Formula & Space group & Theory & Lattice constant a [Å] & Lattice constant c [Å] & observed \\
\hline
HfAu2 & I4/mmm & SCAN & 3.533 & 8.571 & a = 3.52 Å (MoSi2 type) \\